Computed values

r2SCAN run on Ba-Pd-Pt-Ag compound Ba6Pd2PtAg (R3) finished: mean Bader basin volume V_Bader of Ba = 38.1 Å3, mean Bader basin volume V_Bader of Pd = 45.6 Å3, mean Bader basin volume V_Bader of Pt = 45.2 Å3, mean Bader basin volume V_Bader of Ag = 49.5 Å3
r2SCAN run on Sc-Mn-Pt compound ScMn3Pt12 (P4/mmm) finished: mean Bader basin volume V_Bader of Sc = 9.0 Å3, mean Bader basin volume V_Bader of Mn = 9.6 Å3, mean Bader basin volume V_Bader of Pt = 17.0 Å3
r2SCAN run on Y-Ag-Zn compound Y3AgZn (Cmcm) finished: mean Bader basin volume V_Bader of Y = 21.3 Å3, mean Bader basin volume V_Bader of Ag = 32.1 Å3, mean Bader basin volume V_Bader of Zn = 29.5 Å3
r2SCAN run on silver oxide Ag2O3 (Fdd2) finished: mean Bader basin volume V_Bader of Ag = 13.9 Å3, mean Bader basin volume V_Bader of O = 11.6 Å3
r2SCAN run on Ca2GaAl2 (C2/m) finished: mean Bader basin volume V_Bader of Ca = 15.6 Å3, mean Bader basin volume V_Bader of Ga = 32.6 Å3, mean Bader basin volume V_Bader of Al = 28.4 Å3
r2SCAN+rVV10 run on rubidium tin chloride RbSn3Cl7 (C2/m) finished: mean Bader basin volume V_Bader of Rb = 29.1 Å3, mean Bader basin volume V_Bader of Sn = 22.1 Å3, mean Bader basin volume V_Bader of Cl = 30.8 Å3
r2SCAN run on lanthanum scandium nickel silicide LaScNi2Si4 (Amm2) finished: mean Bader basin volume V_Bader of La = 19.8 Å3, mean Bader basin volume V_Bader of Sc = 11.7 Å3, mean Bader basin volume V_Bader of Ni = 15.0 Å3, mean Bader basin volume V_Bader of Si = 17.4 Å3
r2SCAN+rVV10 run on C28H22Ag2Cl2O8 (P-1) finished: mean Bader basin volume V_Bader of Ag = 19.1 Å3, mean Bader basin volume V_Bader of H = 6.2 Å3, mean Bader basin volume V_Bader of C = 10.5 Å3, mean Bader basin volume V_Bader of O = 16.4 Å3, mean Bader basin volume V_Bader of Cl = 5.4 Å3
r2SCAN+rVV10 run on Al2Se2IBr (Cm) finished: mean Bader basin volume V_Bader of Al = 6.2 Å3, mean Bader basin volume V_Bader of Se = 39.3 Å3, mean Bader basin volume V_Bader of I = 48.4 Å3, mean Bader basin volume V_Bader of Br = 42.0 Å3
r2SCAN run on Y-Sc compound Y5Sc3 (Cmmm) finished: mean Bader basin volume V_Bader of Y = 29.0 Å3, mean Bader basin volume V_Bader of Sc = 33.5 Å3
r2SCAN run on Ta5VRu6 (Immm) finished: mean Bader basin volume V_Bader of Ta = 13.3 Å3, mean Bader basin volume V_Bader of V = 10.8 Å3, mean Bader basin volume V_Bader of Ru = 18.1 Å3
r2SCAN run on Sr-Ag-Au compound Sr6Ag3Au (P21/m) finished: mean Bader basin volume V_Bader of Sr = 28.0 Å3, mean Bader basin volume V_Bader of Ag = 50.6 Å3, mean Bader basin volume V_Bader of Au = 47.1 Å3
r2SCAN+rVV10 run on ClGdSe (Pmmn) finished: mean Bader basin volume V_Bader of Gd = 17.2 Å3, mean Bader basin volume V_Bader of Se = 35.7 Å3, mean Bader basin volume V_Bader of Cl = 34.0 Å3
r2SCAN run on Zr3Rh2PtZn3 (P-62m) finished: mean Bader basin volume V_Bader of Zr = 14.1 Å3, mean Bader basin volume V_Bader of Rh = 22.3 Å3, mean Bader basin volume V_Bader of Pt = 22.5 Å3, mean Bader basin volume V_Bader of Zn = 14.5 Å3
r2SCAN+rVV10 run on AlBiCl4Te (I-4) finished: mean Bader basin volume V_Bader of Bi = 26.2 Å3, mean Bader basin volume V_Bader of Al = 4.5 Å3, mean Bader basin volume V_Bader of Te = 40.3 Å3, mean Bader basin volume V_Bader of Cl = 33.5 Å3
r2SCAN run on La-Pd-Al compound LaPd2Al10 (Fmmm) finished: mean Bader basin volume V_Bader of La = 22.1 Å3, mean Bader basin volume V_Bader of Pd = 24.4 Å3, mean Bader basin volume V_Bader of Al = 15.2 Å3
r2SCAN run on Y-Pd-Al compound YPd3Al2 (P6/mmm) finished: mean Bader basin volume V_Bader of Y = 16.4 Å3, mean Bader basin volume V_Bader of Pd = 24.0 Å3, mean Bader basin volume V_Bader of Al = 8.0 Å3
r2SCAN run on CrNi6Zn3 (P21/m) finished: mean Bader basin volume V_Bader of Cr = 10.2 Å3, mean Bader basin volume V_Bader of Ni = 11.8 Å3, mean Bader basin volume V_Bader of Zn = 11.0 Å3
r2SCAN+rVV10 run on thallium mercury platinum bromide Tl2Hg2PtBr8 (C2/m) finished: mean Bader basin volume V_Bader of Tl = 30.6 Å3, mean Bader basin volume V_Bader of Hg = 23.8 Å3, mean Bader basin volume V_Bader of Pt = 21.9 Å3, mean Bader basin volume V_Bader of Br = 32.5 Å3
r2SCAN run on Sr-Ga-Al compound Sr12Ga6Al (Im-3) finished: mean Bader basin volume V_Bader of Sr = 26.8 Å3, mean Bader basin volume V_Bader of Ga = 44.8 Å3, mean Bader basin volume V_Bader of Al = 78.5 Å3
r2SCAN run on titanium niobium nitride Ti3NbN (Pm-3m) finished: mean Bader basin volume V_Bader of Ti = 11.8 Å3, mean Bader basin volume V_Bader of Nb = 25.7 Å3, mean Bader basin volume V_Bader of N = 11.4 Å3
r2SCAN+rVV10 run on C13H14N2O4 (P-1) finished: mean Bader basin volume V_Bader of C = 8.8 Å3, mean Bader basin volume V_Bader of H = 6.0 Å3, mean Bader basin volume V_Bader of O = 16.7 Å3, mean Bader basin volume V_Bader of N = 12.8 Å3
r2SCAN run on yttrium manganese iridium silicide Y2MnIr3Si4 (P-4m2) finished: mean Bader basin volume V_Bader of Y = 14.5 Å3, mean Bader basin volume V_Bader of Mn = 12.7 Å3, mean Bader basin volume V_Bader of Ir = 25.2 Å3, mean Bader basin volume V_Bader of Si = 12.4 Å3
r2SCAN run on strontium lanthanum boride SrLaB12 (P4/mmm) finished: mean Bader basin volume V_Bader of Sr = 16.6 Å3, mean Bader basin volume V_Bader of La = 19.8 Å3, mean Bader basin volume V_Bader of B = 9.0 Å3